Compound & System & Functional & Remark & Result \\
\hline
silicon (100) surface in the 2×1 reconstruction with one hydrogen atom at each end of every dimer & etch step (*Si)2(*SiH)Si(CH3) + HF(g) → (*Si)2SiF(CH3) + *SiH2 (HF breaking the Si-Si dimer bond), simulation cell of 1.18 nm² & RPBE//r2SCAN+rVV10 & r2SCAN+rVV10 missed its lab check on barriers & barrier height ΔE‡ above the adsorbed pre-reaction complex 1.72 eV; ΔE‡ measured from the separated reactants 1.72 eV; back-reaction barrier 2.29 eV \\
hydrogenated amorphous SiC with 42 atomic percent hydrogen (simulated as Si$_{40}$C$_{44}$H$_{60}$) & reaction Si-Si + NH3 → Si-NH2 + H-Si of one molecule with one Si-Si bond, for the bond with the lowest-energy transition state found & PBE0-D3(BJ) on r2SCAN+rVV10 geometries & barely checked against measurements; the glass is a bond-switching model; probably about 0.2 eV too low, to judge by coupled cluster on molecules & transition-state energy above the molecule's lowest state beside the bond 1.55 eV \\
(101) surface of α-cristobalite SiO$_{2}$ with a single-silanol density of 4.9 nm⁻² & etch step (*O)2SiF2 + H2(g) → (*O)SiHF2 + *OH (H2 breaking the Si-O back bond; once the site has reacted with 1 HF), simulation cell of 1.63 nm² & HSE06-D3(BJ)//r2SCAN+rVV10 with a ωB97M-V cluster correction & r2SCAN+rVV10 missed its lab check on barriers & barrier height ΔE‡ above the adsorbed pre-reaction complex 2.43 eV; ΔE‡ measured from the separated reactants 2.33 eV; back-reaction barrier 1.42 eV \\
TiN (100), bare & reaction TiCl4 → TiCl3* + Cl*, A = 1.16 nm² per cell & optB88-vdW//r2SCAN+rVV10 & r2SCAN+rVV10 missed its lab check on barriers; a structure isn't fully relaxed; the path was followed in a higher electronic state & barrier height measured from the adsorbed state 1.20 eV; transition-state energy referenced to the reactants at infinite separation -2.80 eV \\
bare Si(001)-2×1 surface & reaction GeH4(g) → GeH3* + H* (dissociative adsorption; GeH3 goes to the Ge atom and H to the Si atom) at neighbouring atoms of two dimers in one row (bare Si and bare Ge), A = 2.36 nm² per surface cell & rev-vdW-DF2//r2SCAN+rVV10 & r2SCAN+rVV10 missed its lab check on barriers; a state with two lone dangling bonds may have a lower, spin-polarized form & ΔE‡ (from the adsorbed state) 0.49 eV; apparent barrier referenced to separated reactants 0.09 eV; reverse barrier height E$_{b}$,rev 1.58 eV; E$_{a}$,overall (largest energy increase from any state to a later one) 0.49 eV \\
β-Si3N4(0001) with 6.0 NH2 and 6.0 NH per nm² & reaction N-H* + N-SiH2(NEt2)* → (N)2SiH2* + HNEt2 (later ligand exchange; following N-H* + SiH2(NEt2)2 → N-SiH2(NEt2)* + HNEt2; the grafted Si is bonded to one NH of the surface), 1.50 nm² cell & ωB97M-V//r2SCAN+rVV10 with a CCSD(T) cluster correction & r2SCAN+rVV10 missed its lab check on barriers & E$_{a}$ 2.03 eV; reverse barrier height with respect to the products in their adsorbed state 1.78 eV \\
clean β-Ga$_{2}$O$_{3}$(010) surface & ligand transfer O* + Hhfac → O-H* + hfac*, which hands hfac to a top Ga atom (originally bonded to 3 O), surface area of 1.37 nm² per cell & r2SCAN+rVV10 & not checked against measurements; no saddle was found; the surface is metastable, as it has a lower form & activation barrier from the start of the path 0.00 eV \\
a-Al$_{2}$O$_{3}$ slab with 7.2 surface OH per nm² & reaction CF3COOH → O2CCF3* + H*, A = 1.11 nm² per cell & HSE06-D3(BJ)//r2SCAN+rVV10 & r2SCAN+rVV10 missed its lab check on barriers; one patch of a glass that a learned potential made; other bonds change too; the slab has a lower form & barrier height measured from the adsorbed state 0.04 eV; transition-state energy referenced to the reactants at infinite separation -1.22 eV \\
unpassivated MgO(100) surface & etch step *MgF + HF(g) → *MgF-F + H (on 1 O) (HF splitting its H-F bond; once the site has reacted with 1 HF), simulation cell of 1.41 nm² & RPBE//r2SCAN+rVV10 & not checked against measurements; a lower path may exist; the saddle may be that of another motion & barrier height ΔE‡ above the adsorbed pre-reaction complex 0.59 eV; ΔE‡ measured from the separated reactants -0.37 eV \\
hydroxylated monoclinic HfO2(-111), with 2.3 terminal OH and 2.3 bridging OH per nm² & reaction O-H* + (O)2Hf(C5H5)(NMe2)* → (O)3Hf(C5H5)* + HNMe2 (later ligand exchange; following O-H* + HfCp(NMe2)3 → O-Hf(C5H5)(NMe2)2* + HNMe2 and then O-H* + O-Hf(C5H5)(NMe2)2* → (O)2Hf(C5H5)(NMe2)* + HNMe2; the grafted Hf is bonded to three O of the surface), 1.31 nm² cell & HSE06-D3(BJ)//r2SCAN+rVV10 & r2SCAN+rVV10 missed its lab check on barriers & E$_{a}$ 1.43 eV; reverse barrier height with respect to the products in their adsorbed state 1.28 eV; overall energy barrier including desorption (largest rise from any state to a later one) 1.50 eV \\